compound  symmetry  system  experimental value  theory  result
NaNbTe2  R3m, rhombohedral  -  -  an independent-particle absorption spectrum (r2SCAN+rVV10, shifted to G0W0's gap)  calculated absorption onset relative to the band gap 0.37 eV
Ca(N<sub>3</sub>)<sub>2</sub>  Ccce, #68  gap: HSE06, wavelength: 546, thickness: 500  -  an independent-particle absorption spectrum (r2SCAN, shifted to HSE06's gap)  calculated absorption onset relative to the band gap 0.79 eV; spread in the absorption edge across light polarizations 0.84 eV
rocksalt AgCl  Fm-3m, #225  gap: HSE06, wavelength: 589, thickness: 500  -  an independent-particle absorption spectrum (r2SCAN+rVV10, shifted to HSE06's gap)  calculated absorption onset relative to the band gap 2.21 eV; spread in the absorption edge across light polarizations 0.00 eV; α(589 nm) 0.00 per μm; theoretical maximum solar cell efficiency for a film 500 nm thick 0.0 %
Rb<sub>2</sub>Te<sub>2</sub>  P-62m, #189  gap: HSE06, wavelength: 500, thickness: 500  -  an independent-particle absorption spectrum (r2SCAN+rVV10, shifted to HSE06's gap)  calculated absorption onset relative to the band gap 1.95 eV; spread in the absorption edge across light polarizations 0.50 eV; α(500 nm) 0.23 per μm; theoretical maximum solar cell efficiency for a film 500 nm thick 4.4 %; refractive index n (λ = 500 nm) 2.38; refractive-index anisotropy at 500 nm 1.116
B<sub>2</sub>S<sub>3</sub>  P6<sub>3</sub>/mcm, #193  gap: HSE06, wavelength: 589, thickness: 500  -  an independent-particle absorption spectrum (r2SCAN, shifted to HSE06's gap)  calculated absorption onset relative to the band gap 0.33 eV; refractive index n (λ = 589 nm) 2.57; refractive-index anisotropy at 589 nm 1.073
Ca<sub>4</sub>N<sub>2</sub>S  Fd-3m, #227  gap: own, wavelength: 589, thickness: 500  -  DFT (r2SCAN)  calculated absorption onset relative to the band gap 0.94 eV; calculated Kane energy E<sub>P</sub> of the lowest direct interband transition 0.00 eV; refractive index n (λ = 589 nm) 2.36; refractive-index anisotropy at 589 nm 0.000
SbSI  C2/m  gap: own, wavelength: 589, thickness: 500  SbSI (phase not stated): refractive index 2.7 (single crystal, least principal value, typical value)  r2SCAN+D4  calculated absorption onset relative to the band gap 0.10 eV; calculated Kane energy E<sub>P</sub> of the lowest direct interband transition 1.18 eV; spread in the absorption edge across light polarizations 0.22 eV; α(589 nm) 5.35 per μm; theoretical maximum solar cell efficiency for a film 500 nm thick 24.4 %; refractive index n (λ = 589 nm) 3.83
K3CuAg2As2  C2/m  gap: HSE06, wavelength: 589, thickness: 500  -  an independent-particle absorption spectrum (r2SCAN, shifted to HSE06's gap)  calculated absorption onset relative to the band gap 0.10 eV; refractive index n (λ = 589 nm) 3.42; refractive-index anisotropy at 589 nm 0.540
Cs2S2O7  P1  gap: HSE06, wavelength: 589, thickness: 500  -  an independent-particle absorption spectrum (PBEsol, shifted to HSE06's gap)  calculated absorption onset relative to the band gap 1.15 eV; spread in the absorption edge across light polarizations 0.25 eV; α(589 nm) 0.00 per μm; theoretical maximum solar cell efficiency for a film 500 nm thick 0.0 %; refractive index n (λ = 589 nm) 1.56; refractive-index anisotropy at 589 nm 0.011
AgSiF5  I-4, tetragonal  gap: HSE06, wavelength: 589, thickness: 500  -  an independent-particle absorption spectrum (r2SCAN, shifted to HSE06's gap)  calculated absorption onset relative to the band gap 1.01 eV; spread in the absorption edge across light polarizations 0.65 eV; α(589 nm) 0.00 per μm; theoretical maximum solar cell efficiency for a film 500 nm thick 0.0 %; refractive index n (λ = 589 nm) 1.46; refractive-index anisotropy at 589 nm 0.021
Na<sub>3</sub>Ga<sub>3</sub>S<sub>4</sub>  C2/m, #12  gap: HSE06, wavelength: 1550, thickness: 500  -  an independent-particle absorption spectrum (r2SCAN, shifted to HSE06's gap)  calculated absorption onset relative to the band gap 0.10 eV; refractive index n (λ = 1550 nm) 2.42; refractive-index anisotropy at 1550 nm 0.304
KAuS<sub>2</sub>  C2/m, #12  gap: HSE06, wavelength: 450, thickness: 500  -  an independent-particle absorption spectrum (r2SCAN+rVV10, shifted to HSE06's gap)  calculated absorption onset relative to the band gap 1.11 eV; refractive index n (λ = 450 nm) 3.21; refractive-index anisotropy at 450 nm 2.219
Na<sub>2</sub>PdSe<sub>2</sub>  Cmc2<sub>1</sub>, #36  gap: own, wavelength: 2000, thickness: 500  -  DFT (r2SCAN)  calculated absorption onset relative to the band gap 0.51 eV; calculated Kane energy E<sub>P</sub> of the lowest direct interband transition 0.21 eV; spread in the absorption edge across light polarizations 0.09 eV; α(2000 nm) 0.00 per μm; theoretical maximum solar cell efficiency for a film 500 nm thick 17.8 %
Sb<sub>16</sub>O<sub>23</sub>  P-42<sub>1</sub>m, #113  gap: HSE06, wavelength: 589, thickness: 500  -  an independent-particle absorption spectrum (r2SCAN, shifted to HSE06's gap)  calculated absorption onset relative to the band gap 0.24 eV; refractive index n (λ = 589 nm) 2.22; refractive-index anisotropy at 589 nm 0.061
baddeleyite-type TiO<sub>2</sub>  -  gap: G0W0, wavelength: 315, thickness: 500  TiO2 (phase not stated): refractive index 2.56; TiO2 (rutile, P42/mnm): size of the birefringence 0.275 (at 589 nm)  an independent-particle absorption spectrum (r2SCAN, shifted to G0W0's gap)  calculated absorption onset relative to the band gap 0.04 eV; spread in the absorption edge across light polarizations 0.18 eV; α(315 nm) 4.81 per μm; theoretical maximum solar cell efficiency for a film 500 nm thick 0.1 %; refractive index n (λ = 315 nm) 3.18; refractive-index anisotropy at 315 nm 0.446
KAlH<sub>2</sub>F<sub>2</sub>  P4/mmm, #123  gap: HSE06, wavelength: 589, thickness: 500  -  an independent-particle absorption spectrum (r2SCAN+rVV10, shifted to HSE06's gap)  calculated absorption onset relative to the band gap 0.35 eV; spread in the absorption edge across light polarizations 1.20 eV; α(589 nm) 0.00 per μm; theoretical maximum solar cell efficiency for a film 500 nm thick 0.0 %; refractive index n (λ = 589 nm) 1.53; refractive-index anisotropy at 589 nm 0.035
TlNbWO<sub>6</sub>  Ima2, #46  gap: HSE06, wavelength: 589, thickness: 500  -  an independent-particle absorption spectrum (r2SCAN, shifted to HSE06's gap)  calculated absorption onset relative to the band gap 0.08 eV; spread in the absorption edge across light polarizations 0.12 eV; α(589 nm) 0.00 per μm; theoretical maximum solar cell efficiency for a film 500 nm thick 0.0 %; refractive index n (λ = 589 nm) 2.28; refractive-index anisotropy at 589 nm 0.147
LiVRhGa  F-43m, #216  gap: G0W0, wavelength: 589, thickness: 500  -  an independent-particle absorption spectrum (r2SCAN+rVV10, shifted to G0W0's gap)  calculated absorption onset relative to the band gap 0.43 eV; spread in the absorption edge across light polarizations 0.00 eV; α(589 nm) 98.04 per μm; theoretical maximum solar cell efficiency for a film 500 nm thick 8.9 %; refractive index n (λ = 589 nm) 2.84; refractive-index anisotropy at 589 nm 0.000
KN<sub>3</sub>  C2/m, #12  gap: HSE06, wavelength: 589, thickness: 500  -  an independent-particle absorption spectrum (r2SCAN, shifted to HSE06's gap)  calculated absorption onset relative to the band gap 0.42 eV; spread in the absorption edge across light polarizations 0.46 eV
Ga3Si2HSe3  P-3m1  gap: own, wavelength: 589, thickness: 500  -  r2SCAN+D4  calculated absorption onset relative to the band gap 0.57 eV; calculated Kane energy E<sub>P</sub> of the lowest direct interband transition 1.90 eV
ScSBr  Pmmn, #59  gap: G0W0, wavelength: 589, thickness: 500  -  an independent-particle absorption spectrum (r2SCAN, shifted to G0W0's gap)  calculated absorption onset relative to the band gap 0.20 eV; refractive index n (λ = 589 nm) 2.21; refractive-index anisotropy at 589 nm 0.164
ordered LiBr<sub>0.75</sub>Cl<sub>0.25</sub>  Pm-3m, #221  gap: HSE06, wavelength: 193, thickness: 500  -  an independent-particle absorption spectrum (r2SCAN+rVV10, shifted to HSE06's gap)  calculated absorption onset relative to the band gap 0.02 eV; refractive index n (λ = 193 nm) 2.30; refractive-index anisotropy at 193 nm 0.000
Ba3SrTa2O9  P63/m  gap: HSE06, wavelength: 589, thickness: 500  -  an independent-particle absorption spectrum (r2SCAN+rVV10, shifted to HSE06's gap)  calculated absorption onset relative to the band gap 0.14 eV; refractive index n (λ = 589 nm) 1.96; refractive-index anisotropy at 589 nm 0.068
Cs<sub>2</sub>U<sub>2</sub>O<sub>7</sub>  C2/m, #12  gap: HSE06, wavelength: 589, thickness: 500  -  an independent-particle absorption spectrum (PBEsol, shifted to HSE06's gap)  calculated absorption onset relative to the band gap 0.43 eV; spread in the absorption edge across light polarizations 0.77 eV; α(589 nm) 0.00 per μm; theoretical maximum solar cell efficiency for a film 500 nm thick 0.2 %; refractive index n (λ = 589 nm) 2.00; refractive-index anisotropy at 589 nm 0.114
CsCuZrSe<sub>3</sub>  Cmcm, #63  gap: own, wavelength: 589, thickness: 500  -  r2SCAN+rVV10  calculated absorption onset relative to the band gap 0.07 eV; calculated Kane energy E<sub>P</sub> of the lowest direct interband transition 0.20 eV; spread in the absorption edge across light polarizations 0.74 eV; α(589 nm) 17.77 per μm; theoretical maximum solar cell efficiency for a film 500 nm thick 13.0 %; refractive index n (λ = 589 nm) 3.77
Ba2CdI3Br3  P31m  gap: HSE06, wavelength: 589, thickness: 500  -  an independent-particle absorption spectrum (r2SCAN+rVV10, shifted to HSE06's gap)  calculated absorption onset relative to the band gap 0.14 eV; spread in the absorption edge across light polarizations 0.08 eV; α(589 nm) 0.00 per μm; theoretical maximum solar cell efficiency for a film 500 nm thick 3.3 %; refractive index n (λ = 589 nm) 2.18; refractive-index anisotropy at 589 nm 0.102
Na<sub>3</sub>Li<sub>2</sub>Ge<sub>2</sub>S<sub>5</sub>  P-1, #2  gap: HSE06, wavelength: 589, thickness: 500  -  an independent-particle absorption spectrum (r2SCAN, shifted to HSE06's gap)  calculated absorption onset relative to the band gap 0.02 eV; refractive index n (λ = 589 nm) 2.28; refractive-index anisotropy at 589 nm 0.109
Sr<sub>3</sub>Ca<sub>2</sub>SnS<sub>6</sub>  P1, #1  gap: HSE06, wavelength: 589, thickness: 500  -  an independent-particle absorption spectrum (r2SCAN, shifted to HSE06's gap)  calculated absorption onset relative to the band gap 0.27 eV; refractive index n (λ = 589 nm) 2.54; refractive-index anisotropy at 589 nm 0.259
alpha-PbO2-type SnO<sub>2</sub>  -  gap: HSE06, wavelength: 589, thickness: 500  SnO2 (cassiterite, P42/mnm): size of the birefringence 0.098 (at 589 nm); SnO2 (tetragonal, P42/mnm): refractive index 1.996 (at 589 nm)  an independent-particle absorption spectrum (r2SCAN, shifted to HSE06's gap)  calculated absorption onset relative to the band gap 0.14 eV; spread in the absorption edge across light polarizations 0.47 eV; α(589 nm) 0.00 per μm; theoretical maximum solar cell efficiency for a film 500 nm thick 2.3 %; refractive index n (λ = 589 nm) 2.00; refractive-index anisotropy at 589 nm 0.032
Tl<sub>2</sub>ZrF<sub>6</sub>  P-3m1, #164  gap: HSE06, wavelength: 180, thickness: 500  -  an independent-particle absorption spectrum (r2SCAN+rVV10, shifted to HSE06's gap)  calculated absorption onset relative to the band gap 0.26 eV; spread in the absorption edge across light polarizations 0.20 eV; α(180 nm) 67.01 per μm; theoretical maximum solar cell efficiency for a film 500 nm thick 0.0 %; refractive index n (λ = 180 nm) 2.42; refractive-index anisotropy at 180 nm 0.087
Tl<sub>3</sub>SbTe<sub>3</sub>  P1, #1  gap: HSE06, wavelength: 589, thickness: 500  -  an independent-particle absorption spectrum (r2SCAN+rVV10, shifted to HSE06's gap)  calculated absorption onset relative to the band gap 0.48 eV; spread in the absorption edge across light polarizations 0.24 eV; α(589 nm) 69.08 per μm; theoretical maximum solar cell efficiency for a film 500 nm thick 18.4 %; refractive index n (λ = 589 nm) 5.25; refractive-index anisotropy at 589 nm 1.185
NbS2ICl  P-1  gap: HSE06, wavelength: 1550, thickness: 500  -  an independent-particle absorption spectrum (r2SCAN, shifted to HSE06's gap)  calculated absorption onset relative to the band gap 0.51 eV; spread in the absorption edge across light polarizations 0.52 eV; α(1550 nm) 0.00 per μm; theoretical maximum solar cell efficiency for a film 500 nm thick 9.7 %; refractive index n (λ = 1550 nm) 2.54; refractive-index anisotropy at 1550 nm 0.252